Calculated properties

1. ordered NaGaSe1.5Te0.5 (space group C2), using the Ag2Ga2Se3Te cell parameters: PET-OMat-S (machine-learned potential) lowest zone-center optical phonon frequency (negative if imaginary) 24.75 cm⁻¹